Computed values

PBEsol+D3(BJ) predicts that Cd3InGa2Sb3S3 in Cm (remark: doubtful: it includes the strain energy of another functional's geometry) has an energy of mixing ΔE_mix (reference states: CdGaSbS and CdInSbS, both in space group R3m) of -1.327 meV/atom. optPBE-vdW predicts that Cd₃In₂GaSb₃S₃ in Cm has an energy of mixing ΔE_mix (reference states: CdGaSbS and CdInSbS, both in space group R3m) of -0.632 meV/atom.